Calculated properties

| Compound | System | Functional | Remark | Result |
|---|---|---|---|---|
| α-cristobalite SiO2(101) with a surface NH2 density of 4.9 nm⁻² | etch step (*O)SiF3 + H2O(g) → *OH + SiF3(OH)(g) (H2O breaking the last Si-O back bond; once the site has reacted with 2 HF), simulation box with 1.63 nm² in-plane area | rev-vdW-DF2//r2SCAN+rVV10 | not checked against measurements; the surface is metastable, as it has a lower form | adsorption energy E_ads before reaction (negative = exothermic) -0.54 eV; ΔE (separated reactants → separated products) 0.45 eV; overall reaction energy at the best site identified (reactants and products both separated) 0.24 eV; ΔE_rxn from isolated reactants to adsorbed products (before desorption) -0.32 eV |
| H-covered Ge(001)-2×1 | reaction SnCl2(g) + H* → SnHCl2* (insertion in a surface bond) at a surface Ge atom, slab model with a 2.56 nm² lateral cell | r2SCAN+rVV10 | not checked against measurements | E_ads before reaction (negative = bound) -0.77 eV; reaction energy relative to the separated reactants -0.70 eV |
| β-Si3N4(0001) with 6.0 OH and 6.0 NH per nm² | etch step (*N)2Si(OH)2 + H2O(g) → (*N)Si(OH)3 + *NH (H2O breaking the Si-N back bond; once the site has reacted with 1 H2O; the site also has a dative bond to *NH2), 1.50 nm² cell | HSE06-D3(BJ)//r2SCAN+rVV10 with a CCSD(T) cluster correction | not checked against measurements; the surface is metastable, as it has a lower form | adsorption energy E_ads before reaction (negative = exothermic) -0.69 eV |
| Si(100)-(2×1), with one H on each dimer atom | etch step (*Si)2SiCl2 + Cl2(g) → (*Si)SiCl3 + *SiCl (Cl2 breaking the Si-Si back bond; once the site has reacted with 1 HCl), 1.18 nm² cell | HSE06-D3(BJ)//r2SCAN+rVV10 | not checked against measurements | E_ads before reaction (negative = bound) -0.31 eV |